First-principles data

Crystal  System  Functional  Remark  Result
amorphous InGaZnO4 of low density (5.24 g/cm³)  Ga atom (bonded to 4 O at 1.84 to 1.86 Å), defect-free, quenched sample 6  LAK on r2SCAN geometries  such values missed their lab check; a learned potential made the glass  nuclear quadrupole coupling constant C_Q of ⁷¹Ga 10.5 MHz
amorphous Ga-Zn oxide (Ga:Zn = 1:5)  Ga atom (bonded to 4 O; 3.84 Å from the defect) at an O vacancy holding one H (charge +1; as H on metal; the missing O was bonded to 1 Ga and 2 Zn; nearest metals Ga at 1.9 Å, Zn at 2.0 Å, Zn at 2.6 Å, Zn at 2.8 Å and Zn at 2.9 Å)  HSE06 on r2SCAN geometries  such values missed their lab check; a learned potential made the glass; includes a lasting rearrangement of the glass  nuclear quadrupole coupling constant C_Q of ⁷¹Ga 10.5 MHz
a-In–Ga–Zn–O with cation ratio In:Ga:Zn = 1:3:6  Ga atom (bonded to 4 O; 3.18 Å from the defect) at interstitial H (charge +1; as a hydroxyl; nearest metals Ga at 2.4 Å, Zn at 2.4 Å, Zn at 2.6 Å, Ga at 3.2 Å and Zn at 3.4 Å)  LAK on r2SCAN geometries  such values missed their lab check; a learned potential made the glass  nuclear quadrupole coupling constant C_Q of ⁷¹Ga 13.6 MHz
a-In–Ga–Zn–O with cation ratio In:Ga:Zn = 1:4:1  Ga atom (bonded to 5 O; 3.62 Å from the defect) at interstitial H (charge -1; as H on metal; nearest metals Zn at 1.6 Å, Ga at 1.8 Å, Ga at 2.7 Å, Ga at 3.4 Å and Ga at 3.4 Å)  DFT (r2SCAN)  such values missed their lab check; a learned potential made the glass; usually not the lowest form at this charge  nuclear quadrupole coupling constant C_Q of ⁷¹Ga -18.0 MHz; electric field gradient asymmetry parameter 0.26
a-In–Ga–Zn–O with cation ratio In:Ga:Zn = 2:1:2  Ga atom (with a share of the trapped electrons; neighbours O at 1.86, 1.89 and 1.94 Å; nearest metal In at 2.69 Å; 1.48 Å from the defect) at an O vacancy holding one H (charge -1; as H on metal; the missing O was bonded to 1 In, 1 Ga and 2 Zn; nearest metals Ga at 1.5 Å, In at 1.9 Å, Zn at 2.2 Å, In at 3.0 Å and In at 3.6 Å)  HSE06 on r2SCAN geometries  such values missed their lab check; a learned potential made the glass; metals trap two of the electrons, and in HSE06 such forms are almost never as stable as charge +1; the sign means little, as η is near 1  nuclear quadrupole coupling constant C_Q of ⁷¹Ga -16.1 MHz; electric field gradient asymmetry parameter 0.91
amorphous Ga₂O₃ (a-Ga₂O₃)  Ga atom (bonded to 5 O; 3.81 Å from the defect) at interstitial H (charge +1; as a hydroxyl; nearest metals Ga at 2.5 Å, Ga at 2.6 Å, Ga at 2.9 Å, Ga at 3.0 Å and Ga at 3.3 Å)  DFT (r2SCAN)  such values missed their lab check; a learned potential made the glass  nuclear quadrupole coupling constant C_Q of ⁷¹Ga 15.7 MHz; electric field gradient asymmetry parameter 0.62
a-In–Ga–Zn–O with cation ratio In:Ga:Zn = 1:1:4  Ga atom (bonded to 4 O; 3.70 Å from the defect) at an O vacancy (charge +2; the missing O was bonded to 1 In, 1 Ga and 2 Zn; nearest metals Zn at 1.7 Å, Zn at 2.1 Å, Ga at 2.3 Å, In at 2.7 Å and Zn at 3.1 Å)  HSE06 on r2SCAN geometries  such values missed their lab check; a learned potential made the glass  nuclear quadrupole coupling constant C_Q of ⁷¹Ga 17.4 MHz
a-In-Ga-O (cation ratio In:Ga = 3:1)  Ga atom (neighbours O at 1.87, 1.91, 1.95, 1.95 and 2.04 Å; nearest metal In at 2.99 Å; 2.52 Å from the defect) at interstitial H (charge +1; as a hydroxyl; nearest metals Ga at 2.4 Å, In at 2.5 Å, Ga at 2.5 Å, In at 2.6 Å and In at 3.3 Å)  LAK on r2SCAN geometries  such values missed their lab check; a learned potential made the glass  nuclear quadrupole coupling constant C_Q of ⁷¹Ga 12.9 MHz; electric field gradient asymmetry parameter 0.40
a-Ga-Zn-O (cation ratio Ga:Zn = 2:1)  Ga atom (neighbours O at 1.82, 1.88 and 1.94 Å; H at 1.58 Å; nearest metal Zn at 2.88 Å; 1.58 Å from the defect) at interstitial H (charge -1; as H on metal; nearest metals Ga at 1.6 Å, Ga at 1.9 Å, Ga at 2.6 Å, Zn at 2.7 Å and Zn at 3.2 Å)  HSE06 on r2SCAN geometries  such values missed their lab check; a learned potential made the glass; usually not the lowest form at this charge; the sign means little, as η is near 1  nuclear quadrupole coupling constant C_Q of ⁷¹Ga 27.6 MHz; electric field gradient asymmetry parameter 0.94
amorphous In-Ga-Zn oxide (In:Ga:Zn = 1:3:2)  Ga atom (bonded to 4 O; 2.71 Å from the defect) at interstitial H (charge -1; as a hydroxyl; nearest metals Zn at 2.4 Å, In at 2.7 Å, Ga at 2.7 Å, Zn at 2.7 Å and In at 2.8 Å)  HSE06 on r2SCAN geometries  such values missed their lab check; a learned potential made the glass; metals trap two of the electrons, and in HSE06 such forms are almost never as stable as charge +1; includes a lasting rearrangement of the glass  nuclear quadrupole coupling constant C_Q of ⁷¹Ga 11.4 MHz
a-In-Ga-O (cation ratio In:Ga = 1:1)  Ga atom (bonded to 5 O at 1.86 to 2.00 Å), no defects, quench #2  r2SCAN with semicore states  such values missed their lab check; a learned potential made the glass  nuclear quadrupole coupling constant C_Q of ⁷¹Ga 21.1 MHz
a-Ga-Zn-O (cation ratio Ga:Zn = 1:1)  Ga atom (bonded to 4 O and 1 H; to 4 O without the defect; 1.73 Å from the defect) at an O vacancy holding two H (charge 0; as two H on metals; the missing O was bonded to 2 Ga and 1 Zn; nearest metals Ga at 1.8 Å, Zn at 1.9 Å, Ga at 2.2 Å, Zn at 3.2 Å and Ga at 3.2 Å)  DFT (r2SCAN)  such values missed their lab check; a learned potential made the glass  nuclear quadrupole coupling constant C_Q of ⁷¹Ga 9.8 MHz; electric field gradient asymmetry parameter 0.85
amorphous Ga-Zn oxide (Ga:Zn = 5:1)  Ga atom (bonded to 4 O; 3.39 Å from the defect) at interstitial H (charge -1; as H on metal; nearest metals Ga at 1.7 Å, Ga at 2.0 Å, Ga at 2.5 Å, Zn at 2.9 Å and Ga at 3.1 Å)  LAK on r2SCAN geometries  such values missed their lab check; a learned potential made the glass; usually not the lowest form at this charge  nuclear quadrupole coupling constant C_Q of ⁷¹Ga -15.8 MHz
a-In–Ga–Zn–O with cation ratio In:Ga:Zn = 1:1:2  Ga atom (bonded to 4 O; 3.77 Å from the defect) at an O vacancy (charge +2; the missing O was bonded to 1 In and 3 Zn; nearest metals Zn at 2.0 Å, Zn at 2.0 Å, Zn at 2.3 Å, In at 2.4 Å and In at 3.3 Å)  LAK on r2SCAN geometries  such values missed their lab check; a learned potential made the glass; includes a lasting rearrangement of the glass  nuclear quadrupole coupling constant C_Q of ⁷¹Ga -3.0 MHz
a-In–Ga–Zn–O with cation ratio In:Ga:Zn = 10:1:1  Ga atom (bonded to 5 O at 1.89 to 1.99 Å), no defects, quench #2  HSE06 on r2SCAN geometries  such values missed their lab check; a learned potential made the glass  nuclear quadrupole coupling constant C_Q of ⁷¹Ga 7.4 MHz
a-In–Ga–Zn–O with cation ratio In:Ga:Zn = 2:2:1  Ga atom (bonded to 4 O at 1.82 to 1.88 Å), no defects, quench #1  DFT (r2SCAN)  such values missed their lab check; a learned potential made the glass  nuclear quadrupole coupling constant C_Q of ⁷¹Ga 12.9 MHz; electric field gradient asymmetry parameter 0.82
a-In–Ga–Zn–O with cation ratio In:Ga:Zn = 2:1:1  Ga atom (with a share of the trapped electrons; neighbours O at 1.85, 1.87 and 1.96 Å; nearest metal In at 2.74 Å; 3.33 Å from the defect) at interstitial H (charge -1; as a hydroxyl; nearest metals In at 2.5 Å, In at 2.7 Å, Zn at 2.7 Å, In at 2.8 Å and Ga at 3.0 Å)  HSE06 on r2SCAN geometries  such values missed their lab check; a learned potential made the glass; metals trap two of the electrons, and in HSE06 such forms are almost never as stable as charge +1; includes a lasting rearrangement of the glass; the sign means little, as η is near 1  nuclear quadrupole coupling constant C_Q of ⁷¹Ga -16.1 MHz; electric field gradient asymmetry parameter 0.97
amorphous In-Ga oxide (In:Ga = 1:2)  Ga atom (bonded to 5 O; to 4 O without the defect; 2.71 Å from the defect) at interstitial H (charge +1; as a hydroxyl; nearest metals Ga at 2.3 Å, In at 2.5 Å, In at 2.5 Å, Ga at 2.7 Å and Ga at 2.9 Å)  HSE06 on r2SCAN geometries  such values missed their lab check; a learned potential made the glass  nuclear quadrupole coupling constant C_Q of ⁷¹Ga -19.1 MHz